First-principles data

1. (0001)-oriented α-Al2O3 with its surface hydroxylated to 15.3 bridging OH per nm², C atom (in CH3; bonded to 3 H, and to O of the surface) of reacted CH2 (turned into CH3 (with H from the slab, on O)), coverage 0.73 per nm²: r2SCAN on r2SCAN+rVV10 geometries (remark: other products may be lower) Bader charge of C (ground state) 0.54 e, Bader charge of C (with the core hole, counting its charge) -0.57 e, adsorbate's gain of Bader electrons with the core hole (which overstates the charge transfer) 0.63
2. clean (10-10) surface of AlN, C atom (in C5H7O2; bonded to O and 2 C, and to N of the surface) of reacted acetylacetone (enol) (split into C5H7O2 (on Al and N) and H (on N)), coverage 1.08 per nm²: r2SCAN on r2SCAN+rVV10 geometries (remark: other products may be lower) Bader charge of C (ground state) 0.83 e, Bader charge of C (with the core hole, counting its charge) -0.24 e, adsorbate's gain of Bader electrons with the core hole (which overstates the charge transfer) 0.56
3. clean (110) surface of RuAl, C atom (bonded to H, C and N, and to Ru of the surface) of intact adsorbed pyridine, coverage 1.00 per nm²: r2SCAN on r2SCAN+rVV10 geometries Bader charge of C (ground state) 0.10 e, Bader charge of C (with the core hole, counting its charge) -0.87 e, adsorbate's gain of Bader electrons with the core hole (which overstates the charge transfer) 0.85
4. α-cristobalite SiO2(101) with 4.9 single silanols per nm², C atom (in C3H8ClOSi; bonded to 2 H and 2 C) of the adsorbed product of the step O-Si(nPr)Cl2* + H2O → O-Si(nPr)Cl(OH)* + HCl (earlier: Si(nPr)Cl3 binds at O-H and loses Cl as HCl), coverage 0.61 per nm²: r2SCAN on r2SCAN+rVV10 geometries (remark: the product may have lower forms) Bader charge of C (ground state) 0.09 e, Bader charge of C (with the core hole, counting its charge) -1.02 e, adsorbate's gain of Bader electrons with the core hole (which overstates the charge transfer) 0.06
5. hydrogen-passivated Si(111) surface with one H per outermost Si atom, C atom (in C2H5O2; bonded to H, 2 O and C) of reacted acetic acid (turned into C2H5O2 (with H from the slab, on Si)), coverage 0.87 per nm²: r2SCAN on r2SCAN+rVV10 geometries (remark: other products may be lower) Bader charge of C (ground state) 1.04 e, Bader charge of C (with the core hole, counting its charge) -0.06 e, adsorbate's gain of Bader electrons with the core hole (which overstates the charge transfer) 0.17
6. bare a-InGaZnO4, C atom (in CF; bonded to F, and to O and Ga of the surface) of reacted CF2 (split into CF (on Ga and O) and F (on Ga and Zn)), coverage 0.86 per nm²: r2SCAN on r2SCAN+rVV10 geometries (remark: one small patch, and a learned potential made the glass; other products may be lower; less sure, as electrons probably drifted into a level that the hole pulls down) Bader charge of C (with the core hole, counting its charge) 0.56 e, adsorbate's gain of Bader electrons with the core hole (which overstates the charge transfer) 1.38
7. titanium disilicide (space group Fddd), carbon trapped by the titanium vacancy, C next to 4 Si: r2SCAN meta-GGA Bader charge of C -2.62 e, Bader volume of C 14.4 Å³
8. pristine Mo(110), C atom (bonded to H and 2 C, and to Mo of the surface; C-C 1.44 to 1.47 Å, C-surface Mo 2.15 Å) of intact adsorbed thiophene, coverage 0.89 per nm²: r2SCAN on r2SCAN+rVV10 geometries (remark: at best metastable, as a reacted form is lower) Bader charge of C (ground state) -0.16 e, Bader charge of C (with the core hole, counting its charge) -1.23 e, adsorbate's gain of Bader electrons with the core hole (which overstates the charge transfer) 0.85
9. 4H-silicon carbide (space group P6_3mc), Va_{C}–B_{C} center, 4H polytype, charge -1, on the C site with 4 Si at 1.89 Å: r2SCAN meta-GGA Bader charge of C (mean over 2 atoms 3.3 Å from the defect's centre) -2.63 e, Bader charge of Si (one atom 3.3 Å from the defect's centre) 2.49 e, Bader charge of C (one atom 3.5 Å from the defect's centre) -2.73 e, Bader charge of C (one atom 4.4 Å from the defect's centre) -2.66 e
10. bare Rh(111), C atom (bonded to 3 H and O) of intact adsorbed MeOH, coverage 1.01 per nm²: r2SCAN on r2SCAN+rVV10 geometries Bader charge of C (ground state) 0.40 e, Bader charge of C (with the core hole, counting its charge) -0.65 e, adsorbate's gain of Bader electrons with the core hole (which overstates the charge transfer) 0.39
11. hydroxylated m-HfO2(-111) with terminal and bridging OH coverages of 2.3 and 2.3 nm⁻², C atom (bonded to O and Co, and to O of the surface) of intact adsorbed CoCp(CO)2, coverage 0.76 per nm²: r2SCAN on r2SCAN+rVV10 geometries (remark: a bond of the surface opens; less sure, as electrons probably drifted into a level that the hole pulls down) Bader charge of C (with the core hole, counting its charge) 0.38 e, adsorbate's gain of Bader electrons with the core hole (which overstates the charge transfer) 0.73
12. β-Si3N4(0001) with 6.0 NH2 and 6.0 NH per nm², C atom (in C6H18HfN3; bonded to 3 H and C; one of 2 alike) of the adsorbed product of the step N-Hf(NEtMe)3* + NH3 → N-Hf(NH2)(NEtMe)2* + HNEtMe (earlier: Hf(NEtMe)4 binds at N-H and loses NEtMe as HNEtMe), coverage 0.67 per nm²: r2SCAN on r2SCAN+rVV10 geometries (remark: the product may have lower forms) Bader charge of C (ground state) 0.04 e, Bader charge of C (with the core hole, counting its charge) -1.09 e, adsorbate's gain of Bader electrons with the core hole (which overstates the charge transfer) 0.09
13. Ru(0001), with a quarter layer of O in hcp hollows (2×2), C atom (in C2H5Zn; bonded to 3 H and C) of the adsorbed product of the step ZnEt2 → ZnEt* + Et*, coverage 0.99 per nm²: r2SCAN on r2SCAN+rVV10 geometries (remark: the product may have lower forms; the hole is probably overscreened in this small cell) Bader charge of C (with the core hole, counting its charge) -1.08 e, adsorbate's gain of Bader electrons with the core hole (which overstates the charge transfer) 0.51
14. clean (100) surface of TiN, C atom (bonded to 3 H and C; 2.8 Å above the adsorbate-free surface's top heavy atom; one of 2 alike) of intact adsorbed tBuCOOH, coverage 0.86 per nm²: r2SCAN on r2SCAN+rVV10 geometries (remark: at best metastable, as a reacted form is lower; the hole is probably overscreened in this small cell) Bader charge of C (with the core hole, counting its charge) -1.15 e, adsorbate's gain of Bader electrons with the core hole (which overstates the charge transfer) 0.46
15. pristine W(110), C atom (in C4H10Ga; bonded to 3 H and C; C-C 1.53 Å) of reacted GaEt3 (split into C4H10Ga (on W) and C2H5 (on W)), coverage 0.88 per nm²: r2SCAN on r2SCAN+rVV10 geometries (remark: other products may be lower; a charge-transfer final state, so the main line may lie higher) Bader charge of C (with the core hole, counting its charge) -1.10 e, adsorbate's gain of Bader electrons with the core hole (which overstates the charge transfer) 0.58
16. gaseous tert-butanol (tBuOH), C atom (bonded to 3 H and C; one of 3 alike), isolated molecule: r2SCAN on r2SCAN+rVV10 geometries Bader charge of C (ground state) 0.02 e, Bader charge of C (with the core hole, counting its charge) -1.10 e, range of the initial-state C 1s shifts over the like atoms (highest less lowest) 0.14 eV
17. bare Ir(111), C atom (bonded to H and 2 C, and to Ir of the surface; one of 2 alike) of intact adsorbed Pt(MeCp)Me3, coverage 0.98 per nm²: r2SCAN on r2SCAN+rVV10 geometries Bader charge of C (ground state) -0.12 e, Bader charge of C (with the core hole, counting its charge) -1.06 e, adsorbate's gain of Bader electrons with the core hole (which overstates the charge transfer) 0.88, range of the initial-state C 1s shifts over the like atoms (highest less lowest) 0.18 eV
18. monoclinic ZrO2 (space group P21/c), C on O's site, charge -2, on the O site with 4 Zr at 2.15 to 2.27 Å, atom: C with 4 Zr at 2.12 to 2.17 Å and 3 O at 2.64 to 2.73 Å, part of the defect: r2SCAN meta-GGA Bader charge of C (ground state) -1.78 e
19. adsorbate-free CoSi2(111) cut to expose an intact Si-Co-Si sandwich layer, C atom (bonded to 3 H and N; one of 8 alike) of intact adsorbed Zr(NMe2)4, coverage 0.91 per nm²: r2SCAN on r2SCAN+rVV10 geometries Bader charge of C (ground state) 0.31 e, Bader charge of C (with the core hole, counting its charge) -0.81 e, adsorbate's gain of Bader electrons with the core hole (which overstates the charge transfer) 0.52, range of the initial-state C 1s shifts over the like atoms (highest less lowest) 0.22 eV
20. pristine Cu(111), C atom (bonded to 3 H and C; 3.4 Å above the adsorbate-free surface's top heavy atom; one of 2 alike) of intact adsorbed AlEt3, coverage 1.14 per nm²: r2SCAN on r2SCAN+rVV10 geometries Bader charge of C (ground state) 0.03 e, Bader charge of C (with the core hole, counting its charge) -1.08 e, adsorbate's gain of Bader electrons with the core hole (which overstates the charge transfer) 0.45, range of the initial-state C 1s shifts over the like atoms (highest less lowest) 0.13 eV
21. gaseous triisopropoxooxovanadium (VO(OiPr)3), C atom (bonded to 3 H and C; one of 6 alike), isolated molecule: r2SCAN on r2SCAN+rVV10 geometries Bader charge of C (ground state) -0.02 e, Bader charge of C (with the core hole, counting its charge) -1.10 e
22. clean (110) surface of NiAl, C atom (bonded to 2 H, N and C; one of 2 alike) of intact adsorbed HNEt2, coverage 1.08 per nm²: r2SCAN on r2SCAN+rVV10 geometries (remark: the hole is probably overscreened in this small cell) Bader charge of C (with the core hole, counting its charge) -0.78 e, adsorbate's gain of Bader electrons with the core hole (which overstates the charge transfer) 0.33
23. gaseous tetraisopropoxohafnium (Hf(OiPr)4), C atom (bonded to H, O and 2 C; one of 4 alike), isolated molecule: r2SCAN on r2SCAN+rVV10 geometries Bader charge of C (ground state) 0.61 e, Bader charge of C (with the core hole, counting its charge) -0.51 e